We ran PBEsol (partly with r2SCAN force constants) + T-matrix and Boltzmann transport on Pb on Si's site in diamond cubic Si in Fd-3m (neutral, 1e20 defects/cm³) (remark: the same calculation in r2SCAN missed its lab check) and found that its lattice thermal conductivity at 300 K (with only the defect's mass change) is 49.4 W/(m K) and its lattice thermal conductivity at 300 K (with only the defect's force-constant change) is 108 W/(m K).